First-principles data

Bi2Se3O10 (110)/Si (111) interface, coincidence cell 3 by r2SCAN+rVV10 with HSE06 band edges => valence band offset of Bi2Se3O10 with respect to Si -2.63 eV, conduction band offset of Bi2Se3O10 with respect to Si 0.946 eV